Computed values

We ran DFT-PBE on Ta3Nb2VN6 (space group P3) and found that its a-axis lattice constant is 5.193 Å and its lattice parameter c is 5.751 Å.